{"compound": "low-cristobalite SiO2(101) (single-silanol coverage: 4.9 nm⁻²)", "system": "band of the Si-O stretch of OH bonded to Si (mixed with the bend of OH bonded to Si; the lower in wavenumber of 2 such; one mode per cell) at the reacting site after the step O-H* + Ru(EtCp)(dmpd) → O-Ru(dmpd)* + EtCpH (dmpd = 2,4-dimethylpentadienyl), simulation cell of 1.6 nm²", "method": "r2SCAN+rVV10", "remark": "the product may have lower forms", "mean internuclear distance r of the bonds taking part in the stretch [Å]": 1.622, "longitudinal Cartesian force constant between the bonded atoms [eV/Å²]": 26.8, "contrib. of named motion to band [%]": 34}
{"compound": "uncovered (0001) face of cobalt", "system": "band of the Mo-O stretch of O bonded to two Co and Mo (one mode per cell) at the reacting site after the step MoO2Cl2 → MoOCl2* + O*, simulation cell of 0.8 nm²", "method": "DFT (PBEsol)", "remark": "the product may have lower forms", "mean internuclear distance r of the bonds taking part in the stretch [Å]": 1.822}
{"compound": "adsorbate-free β-Si3N4(0001) surface", "system": "band of the C-C stretch of CH3 bonded to C (mixed with the N-C stretch of CH3 bonded to N; the 2nd highest in wavenumber of 3 such; 2 modes per cell) at the reacting site after the step Hf(NEtMe)4 → Hf(NEtMe)3* + NEtMe*, simulation cell of 1.5 nm²", "method": "r2SCAN+rVV10", "remark": "the product may have lower forms", "mean internuclear distance r of the bonds taking part in the stretch [Å]": 1.521, "longitudinal Cartesian force constant between the bonded atoms [eV/Å²]": 18.1, "contrib. of named motion to band [%]": 34}
{"compound": "(2×1)-reconstructed Si(100) surface with each dimer atom capped by a single H", "system": "band of the antisymmetric N-C stretch of CH3 bonded to N (2 modes per cell) at the reacting site after the step Si-H* + HfCp(NMe2)3 → Si-Hf(C5H5)(NMe2)2* + HNMe2, simulation cell of 1.2 nm²", "method": "r2SCAN+rVV10", "remark": "the product may have lower forms", "mean internuclear distance r of the bonds taking part in the stretch [Å]": 1.448, "longitudinal Cartesian force constant between the bonded atoms [eV/Å²]": 20.2, "contrib. of named motion to band [%]": 80}
{"compound": "uncovered (0001) face of ruthenium", "system": "band of the symmetric N-C stretch of CH3 bonded to N (4 modes per cell) at the reacting site after the step Hf(NMe2)4 → Hf(NMe2)3* + NMe2*, simulation cell of 1.0 nm²", "method": "r2SCAN+rVV10", "remark": "the product may have lower forms", "mean internuclear distance r of the bonds taking part in the stretch [Å]": 1.460, "longitudinal Cartesian force constant between the bonded atoms [eV/Å²]": 18.7}
{"compound": "hydroxylated monoclinic HfO2(-111), with 2.3 terminal OH and 2.3 bridging OH per nm²", "system": "band of the antisymmetric Hf-O stretch of O bonded to three Hf and Si (one mode per cell) at the reacting site after the step O-H* + SiH3(NSi2H6) → O-SiH3* + disilazane, 1.3 nm² cell", "method": "DFT (PBEsol)", "remark": "the product may have lower forms", "mean internuclear distance r of the bonds taking part in the stretch [Å]": 2.202}
{"compound": "uncovered (111) face of copper", "system": "band of the antisymmetric Cu-O stretch of O bonded to three Cu (2 modes per cell) at the reacting site after the step MoO2Cl2 → MoOCl2* + O*, simulation cell of 0.9 nm²", "method": "rev-vdW-DF2", "remark": "the product may have lower forms", "mean internuclear distance r of the bonds taking part in the stretch [Å]": 1.886}
{"compound": "surface-hydroxylated α-Al2O3(0001) with bridge-bonded OH at an areal density of 15.3 nm⁻²", "system": "band of the Al-O stretch of OH bonded to two Al (mixed with the bend of OH bonded to two Al; one mode per cell) at the reacting site before the step O-H* + (O)2MoF4* → (O)3MoF3* + HF (earlier: MoF6 binds at O-H and loses F as HF, then the grafted group loses F as HF to another O-H), simulation cell of 1.4 nm²", "method": "rev-vdW-DF2", "mean internuclear distance r of the bonds taking part in the stretch [Å]": 1.812}
{"compound": "amorphous InGaZnO4 surface with 6.9 OH groups per nm²", "system": "band of the symmetric C-H stretch of CH3 bonded to Sn (2 modes per cell) at the reacting site after the step O-SnMe3* + H2O → O-SnMe2(OH)* + CH4 (earlier: SnMe4 binds at O-H and loses Me as CH4), simulation cell of 1.2 nm²", "method": "r2SCAN+rVV10", "remark": "one small patch, and a learned potential made the glass; the product may have lower forms", "mean internuclear distance r of the bonds taking part in the stretch [Å]": 1.091, "longitudinal Cartesian force constant between the bonded atoms [eV/Å²]": 31.1}